Simulation summary

gaseous HfMe3, name: trimethylhafnium by binary-encounter-Bethe (BEB) theory on G0W0 levels//ωB97X-D3(BJ) (remark: not checked against measurements) => total electron impact ionisation cross-section at 8 eV 0.333 Å², total electron impact ionisation cross-section at 10 eV 0.881 Å², total electron impact ionisation cross-section at 12 eV 1.97 Å², total electron impact ionisation cross-section at 15 eV 4.08 Å², total electron impact ionisation cross-section at 20 eV 7.87 Å², total electron impact ionisation cross-section at 30 eV 12.6 Å²
ZrO₂:Sc (Pca2₁, 12.5% cation-site substitution, 3.12% of O sites vacant for charge balance), coherent with the (001) plane of the polar phase at -2% biaxial strain, in its own most stable orientation, one SQS supercell (Zr₂₈Sc₄O₆₂) by r²SCAN+rVV10 => Q_Bader(Sc), mean 2.12 e, Q_Bader(Zr), mean 2.68 e, Q_Bader(O), mean -1.35 e
free-standing Hf₀.₅Zr₀.₅O₂ slab (parent phase: tetragonal P42/nmc, orientation: (001), cation layers: 6), indexed using lattice parameters 3.6, 3.6 and 5.2 Å, alternating planes of hafnium and zirconium, uptake of 4 H₂O per 26 Å² cell on each face by HSE06 on r²SCAN+rVV10 geometries (remark: this method missed its lab check; it may have no barrier to the lower form; some molecules are loosely bound and turn easily; sensitive to the arrangement of H; only metastable; the k-mesh can miss a band edge) => ionization energy from the bulk VBM at the surface with the higher vacuum level 8.32 eV, ionisation potential from the bulk valence band maximum at the lower-vacuum-level face 8.24 eV
MgZnO₂ (space group 26, Pmc2₁) with an Mo concentration of 6.6×10²⁰ cm⁻³ on Mg sites (3.12% of them), ordered alloy, periodic array of neutral dopants, at the undoped r2SCAN lattice, site symmetry 1, no spin-orbit coupling by DFT (r2SCAN) (remark: not checked against measurements; another form is close in energy, and other methods may prefer it) => Mo share of the CB edge 18 %, exchange splitting of the conduction band minimum (minority minus majority spin) 0.131 eV